Computed values

With HISS, we obtain for H interstitial in an amorphous In-Si mixed oxide (In:Si = 5:1 by moles of metal) (155-atom sample no. 3) (remark: a learned potential made the glass; not checked against measurements) a transition level below conduction band (+1/-1, between each charge's most stable site, counting only the hydride at -1) of -0.52 eV and a transition level below conduction band (+1/-1, between each charge's most stable site) of -0.20 eV.
Calculations on an H-occupied O vacancy in amorphous In-W oxide with In:W = 5:1 (mean over sites) with HISS (remark: a learned potential made the glass; not checked against measurements; single trapped electrons weren't searched, and may be lower in hybrids; some of its traps are shallow in r2SCAN, and may ionise in a larger cell) yield a transition level below conduction band (+1/-1) of -0.14 eV and a transition level below conduction band (+1/-1, after any downhill hop at each charge) of -0.25 eV.
Calculations on amorphous gallium zinc oxide (5:1 Ga:Zn) with one O replaced by N (at an O site originally bonded to Ga at 1.84 Å, Ga at 1.86 Å, Ga at 2.01 Å) with HSE06 (relaxed in HSE06) (remark: a learned potential made the glass; not checked against measurements, and a related check on crystals missed; one site in one model; may include the glass's own relaxation; includes a lasting rearrangement of the glass) yield a transition level below conduction band (+1/0) of 1.98 eV, a transition level above valence band (+1/-1) of 2.00 eV and a transition level above valence band (+1/0) of 1.62 eV.
Calculations on H interstitial in an amorphous In-Y mixed oxide (In:Y = 5:1 by moles of metal) (mean over sites) with DD-PBE0 (remark: a learned potential made the glass; not checked against measurements) yield a transition level below conduction band (+1/-1, counting only the hydride at -1) of -0.61 eV.
With HSE06 (relaxed in HSE06), we obtain for amorphous gallium zinc oxide (1:2 Ga:Zn) with one O replaced by F (mean over sites) (remark: a learned potential made the glass; not checked against measurements; some of its traps are shallow in r2SCAN, and may ionise in a larger cell) a transition level below conduction band (+1/-1) of -0.34 eV.
With r²SCAN, we obtain for H interstitial in an amorphous Sn-Zn mixed oxide (Sn:Zn = 1:1 by moles of metal) (155-atom sample no. 5) (remark: a learned potential made the glass; not checked against measurements; the RPA puts such levels lower in energy) a transition level below conduction band (+1/-1, between each charge's most stable site, counting only the hydride at -1) of -1.11 eV and a transition level below conduction band (+1/-1, between each charge's most stable site) of -0.80 eV.
Calculations on free-standing hexagonal BN monolayer with one N atom replaced by Nb with rev-vdW-DF2 (remark: the same atoms are lower as another defect; the conduction band edge is a weakly bound state; such values missed their lab check) yield a transition level below conduction band (+1/0) of 3.39 eV and a transition level below conduction band (0/-1) of 1.04 eV.
Calculations on O interstitial in low-density amorphous InGaZnO4 (5.53 g/cm³) (at a site where it rests at charge 0 as a peroxide ion, with O bonded to Zn at 2.06 Å, Ga at 2.28 Å, In at 2.38 Å, and O bonded to Zn at 2.01 Å, In at 2.19 Å) with HISS (remark: a learned potential made the glass; not checked against measurements, and a related check on crystals missed; a single hole may be bound too weakly; one site in one model) yield a transition level below conduction band (0/-1) of 1.47 eV, a transition level below conduction band (-1/-2) of 1.11 eV, a transition level above valence band (0/-1) of 2.10 eV and a transition level above valence band (-1/-2) of 2.46 eV.
Calculations on a cobalt interstitial (Co_i) in molybdenite (moly disulfide) (space group P63/mmc, No. 194) with HSE (remark: a lower state may be missing; less sure for a partly filled d or f shell; this method missed its lab check) yield a transition level below conduction band (+1/0) of 0.28 eV.
Calculations on H interstitial in amorphous In-Al-Zn-O (In:Al:Zn = 3:1:2) (154-atom sample no. 5) with r²SCAN (remark: a learned potential made the glass; not checked against measurements; the RPA puts such levels lower in energy; the trap may ionise in a larger cell) yield a transition level below conduction band (+1/-1, between each charge's most stable site) of -0.83 eV.
With r2SCAN with HSE06 band edges, we obtain for a silicon dopant on an oxygen site (Si_O) in alpha-gallium sesquioxide (remark: an unsure finite-size correction; the host's gap may be too narrow) a transition level below conduction band (+4/+2) of 0.79 eV.
With HSE06 (relaxed in HSE06), we obtain for interstitial O in amorphous In-Ga-Zn oxide (In:Ga:Zn = 2:1:1) (at a site where it rests at charge 0 as a peroxide ion, with O bonded to In at 2.18 Å, Ga at 2.19 Å, In at 2.24 Å, and O bonded to In at 2.11 Å) (remark: a learned potential made the glass; not checked against measurements, and a related check on crystals missed; one site in one model; a lower form of another sort isn't counted) a transition level below conduction band (0/-1) of 0.14 eV, a transition level below conduction band (-1/-2) of 1.52 eV, a transition level above valence band (0/-1) of 2.28 eV and a transition level above valence band (-1/-2) of 0.90 eV.